First-principles data

r2SCAN gives ordered Sb2Se0.5Te2.5 (P-1) a calculated widest gap in the density of states around E_F of 0.346 eV and a calculated occupied-unoccupied gap of 0.346 eV.

optB88-vdW gives HgPd2Te3 (P-3m1) a mean density of states in a window of roughly ±0.4 eV centred on E_F of 0.329 states/eV per atom.

HSE06@PBE gives the (100) facet of wurtzite-derived zinc silicon nitride (10.5 Å thick film) an IP of 6.5 eV.

PBE gives SnGa2Cd3O8 (Cm) a calculated bandgap energy of 0.6 eV.

HSE06 predicts that the (110) facet of cubic aluminum phosphide (17.4 Å thick film) has a calculated minimum direct band gap of 2.299 eV. As measured, bulk AlP (zincblende, F-43m) has a smallest direct gap of 3.63 eV (at zone centre, extrapolated to 0 K).

PBE+D3 predicts that Sn substituting for In in InGaPAs (Pmm2) (1 in 8) has a calculated occupied-unoccupied gap of 0.000 eV.

r²SCAN+rVV10 predicts that TiMoSi4 (F222) has an atomic volume of 14 Å³ per atom.

r2SCAN predicts that a Sn substitutional on Mg in MnMgO3 (R-3) (substituted fraction x = 1/8) has a cell length a of 4.988 Å, a lattice constant c of 13.75 Å, a mean distance between the dopant and its 6 nearest neighbours of 2.067 Å and a relative change in volume per atom of 2.794 %.

WC gives the (010) facet of Ta2O5 (tantalum pentoxide) (Cmmm) (19.5 Å thick film) an EA of 5.0 eV. Measurements on Ta2O5 (phase not stated) find an electron affinity of 3.2 eV.

PBEsol gives a freestanding sheet of GeSe (germanium selenide) an EA of 3.8 eV.

vdW-DF-C09 gives a freestanding sheet of ReMnS4 (P-1) (N = 2 layers) (remark: doubtful) an IP of 5.8 eV.

PBEsol predicts that the (11-20) facet of ZnCd2S3 (P3m1) (8.1 Å thick film) has a calculated bandgap energy of 1.8 eV.

PBE gives Ge (germanium) a mean density of states in a window of roughly ±0.4 eV centred on E_F of 0.032 states/eV per atom.

LDA predicts that a sheet of Ga2TeS (remark: doubtful) has an EA of 4.2 eV.

PBEsol+D3 gives a freestanding sheet of GaTlSSe (P3m1) (N = 4 layers) (remark: doubtful) an E_vac − E_F of 4.5 eV.

r2SCAN predicts that a freestanding sheet of Ge2Sb2Se5 (P-3m1) (N = 2 layers) has an IP of 5.0 eV.